Calculated properties

FeV2SbO8 (Immm) by r²SCAN+U => calculated density 5.40 g/cm^3, formation energy ΔEcp relative to the most competing phases 6 meV/atom
ScFe2Si2 (Pbcm), no spin by r2SCAN => calculated density 5.55 g/cm^3, atomisation energy per atom 4.97 eV/atom, density of states at the Fermi level 1.229 per eV per atom
Y2Se3 (R-3m, #166) by PBE => calculated density 4.40 g/cm^3, atomisation energy per atom 5.10 eV/atom; vs measured: Y2Se3 (Fddd): density 5.13 g/cm³
LuAsS (I4/mmm) by r2SCAN => calculated density 7.93 g/cm^3, atomisation energy per atom 5.03 eV/atom, density of states at the Fermi level 0.082 per eV per atom
SrHf(BO3)2 (R-3, #148) by PBE => calculated density 5.11 g/cm^3, formation energy ΔEcp relative to the most competing phases -18 meV/atom, atomisation energy per atom 6.88 eV/atom
TiNbCo2Sn2 (P-4m2, #115) by PBEsol => calculated density 8.07 g/cm^3, density of states at the Fermi level 1.72 per eV per atom
Sc(IO3)3 (R-3, #148) by r²SCAN+rVV10 => calculated density 4.99 g/cm^3, formation energy ΔEcp relative to the most competing phases -79 meV/atom, atomisation energy per atom 3.70 eV/atom
Gd2CrO4 (Cmce) by r²SCAN+U => calculated density 7.67 g/cm^3, formation energy ΔEcp relative to the most competing phases 80 meV/atom
RbKMnAl4O9 (Cm) by r²SCAN+U => calculated density 3.80 g/cm^3, formation energy ΔEcp relative to the most competing phases 4 meV/atom
RbSc(SO4)2 (P-3) by PBE => calculated density 2.73 g/cm^3, atomisation energy per atom 5.03 eV/atom
3R-CuInO2 by r2SCAN => calculated density 6.39 g/cm^3, formation energy ΔEcp relative to the most competing phases 17 meV/atom, atomisation energy per atom 4.32 eV/atom
Na3Mn2Sb2As2 (P4mm, #99) by PBE => calculated density 4.27 g/cm^3, formation energy ΔEcp relative to the most competing phases 94 meV/atom, atomisation energy per atom 2.74 eV/atom, density of states at the Fermi level 0.33 per eV per atom
CsCl-type CsI (Pm-3m, #221) by PBE => calculated density 4.24 g/cm^3; vs measured: density 4.51 g/cm³ (CsCl type)
Tc3N2 (P3m1, #156) by r2SCAN => calculated density 9.68 g/cm^3, formation energy ΔEcp relative to the most competing phases 78 meV/atom, atomisation energy per atom 5.78 eV/atom, density of states at the Fermi level 0.41 per eV per atom
ThC7 (C2/m), no spin by r²SCAN+rVV10 => calculated density 6.14 g/cm^3, atomisation energy per atom 7.63 eV/atom, density of states at the Fermi level 0.276 per eV per atom
Lu2NiSi3 (C2221, #20) by r2SCAN => calculated density 7.87 g/cm^3, formation energy ΔEcp relative to the most competing phases 9 meV/atom, atomisation energy per atom 5.37 eV/atom, density of states at the Fermi level 0.34 per eV per atom
Na3MoF6 (Fm-3m, #225) by r²SCAN+U => calculated density 3.15 g/cm^3, formation energy ΔEcp relative to the most competing phases 130 meV/atom
V3Co2P (Fd-3m, #227) by r2SCAN => calculated density 7.01 g/cm^3, formation energy ΔEcp relative to the most competing phases 143 meV/atom, atomisation energy per atom 4.84 eV/atom, density of states at the Fermi level 0.51 per eV per atom
Ac2CoScO6 (Fm-3m, #225) by PBEsol => calculated density 8.95 g/cm^3
quadruple perovskite BiMn7O12 (Cm, #8) by r²SCAN+U => calculated density 6.21 g/cm^3, formation energy ΔEcp relative to the most competing phases 32 meV/atom, density of states at the Fermi level 0.14 per eV per atom
NaAgPO4 (Pccm, #49) by r2SCAN => calculated density 3.64 g/cm^3, atomisation energy per atom 4.40 eV/atom
LiTa3N4 (Pmma, #51) by r2SCAN => calculated density 12.52 g/cm^3, formation energy ΔEcp relative to the most competing phases 14 meV/atom, atomisation energy per atom 6.94 eV/atom, density of states at the Fermi level 0.061 per eV per atom
HfZr2Te3S2 (R-3m), no spin by r²SCAN+rVV10 => calculated density 6.58 g/cm^3, atomisation energy per atom 5.39 eV/atom, density of states at the Fermi level 0.222 per eV per atom
MgNiCo2O4 (C2/m, #12) by r²SCAN+U => calculated density 5.82 g/cm^3, formation energy ΔEcp relative to the most competing phases 5 meV/atom
AgBiS2 (Fd-3m, #227) by PBE => calculated density 6.98 g/cm^3, formation energy ΔEcp relative to the most competing phases 25 meV/atom, atomisation energy per atom 3.03 eV/atom; vs measured: AgBiS2 (matildite, P-3m1): density 6.9 g/cm³
CaCu5-type LaCo5 (P6/mmm) by r2SCAN => calculated density 8.19 g/cm^3, formation energy ΔEcp relative to the most competing phases 71 meV/atom, atomisation energy per atom 4.53 eV/atom, density of states at the Fermi level 0.84 per eV per atom; vs measured: density 8.03 g/cm³ (approximate)
Li3Ga2 (R-3m, #166) by r2SCAN => calculated density 3.57 g/cm^3, formation energy ΔEcp relative to the most competing phases -5 meV/atom, atomisation energy per atom 2.44 eV/atom, density of states at the Fermi level 0.18 per eV per atom
BaThBi2 (Fm-3m, #225) by r²SCAN+rVV10 => calculated density 9.63 g/cm^3, formation energy ΔEcp relative to the most competing phases 325 meV/atom, atomisation energy per atom 4.16 eV/atom, density of states at the Fermi level 0.40 per eV per atom
Cu2SnBr6 (C2/m, #12) by r²SCAN+rVV10 => calculated density 4.77 g/cm^3, atomisation energy per atom 2.81 eV/atom
ZrNbTe (P4/nmm, #129) by r²SCAN+rVV10 => calculated density 7.39 g/cm^3, atomisation energy per atom 5.68 eV/atom, density of states at the Fermi level 0.86 per eV per atom
Si9H (P-3m1, #164) by PBE => calculated density 2.07 g/cm^3, formation energy ΔEcp relative to the most competing phases 17 meV/atom, atomisation energy per atom 4.31 eV/atom
Rb2TeSe2 (Cmc21, #36) by r²SCAN+rVV10 => calculated density 4.40 g/cm^3, formation energy ΔEcp relative to the most competing phases -57 meV/atom, atomisation energy per atom 2.91 eV/atom